Within r2SCAN+SOC, W3Si (P42/nbc) is found to have a density of states within about 0.4 eV of the Fermi level of 0.502 states/eV per atom.